DFT results

monoclinic LaCN2Cl (space group P2_1/m), biaxially strained by +1.5% in the (001) plane by PET-OMAD-S (machine-learned potential) => elastic strain energy 3.036 meV/atom, average in-plane stress (tensile positive) 2.001 GPa
hexagonal Ti6VSiC4 (space group P-6m2), biaxially strained by +1% in the (10-10) plane by SevenNet-l3i5 (machine-learned potential) => elastic strain energy 2.354 meV/atom, average in-plane stress (tensile positive) 3.052 GPa
MnFe7 (space group Cmmm), +1% biaxial strain in the (010) plane by MEAM (force field) => elastic strain energy 2.317 meV/atom, average in-plane stress (tensile positive) 3.083 GPa
NiSi2 (space group Fm-3m), -1% uniaxial strain along [111] by PET-OMAD-S (machine-learned potential) => elastic strain energy 0.724 meV/atom, uniaxial tensile stress (negative in compression) -1.656 GPa
trigonal selenium, biaxially strained by -0.5% in the (0001) plane by MACE-MPA-0+D3(BJ) (machine-learned potential) (remark: doubtful: it relaxed to a cell whose proportions differ from the given one's by over 8%) => elastic strain energy 0.105 meV/atom, average in-plane stress (tensile positive) -0.124 GPa
monoclinic In2Ga2AlAs5 (space group Cm), under uniaxial strain of +1% in the [001] direction by GGA-PBEsol => elastic strain energy 0.462 meV/atom, uniaxial tensile stress (negative in compression) 0.639 GPa
orthorhombic LiC (space group Immm), +3% uniaxial deformation along [001], cell otherwise fixed by PET-MAD-S 1.6 (machine-learned potential) => elastic strain energy 2.642 meV/atom, uniaxial tensile stress (negative in compression) 2.390 GPa
tetragonal perovskite SRO (space group I4/mcm), biaxially strained by +2.25% in the (001) plane by PET-OMat-S (machine-learned potential) => elastic strain energy 8.781 meV/atom, average in-plane stress (tensile positive) 4.694 GPa
tetragonal perovskite barium titanate, biaxially strained by -1.5% in the (001) plane by PET-OMAD-S (machine-learned potential) => elastic strain energy 5.025 meV/atom, average in-plane stress (tensile positive) -4.174 GPa
cubic K2SnCl6 (space group Fm-3m), -1% uniaxial strain along [111] by r²SCAN => elastic strain energy 0.322 meV/atom, uniaxial tensile stress (negative in compression) -0.278 GPa
monoclinic SiGe (space group Cm), biaxially strained by +0.8% in the (001) plane by GFN1-xTB (tight binding) => elastic strain energy 1.424 meV/atom, average in-plane stress (tensile positive) 1.217 GPa
rhombohedral Ga6AlSb7 (space group R3m), +2.4% uniaxial deformation along [0001], cell otherwise fixed by PET-OMat-S (machine-learned potential) => elastic strain energy 4.766 meV/atom, uniaxial tensile stress (negative in compression) 2.060 GPa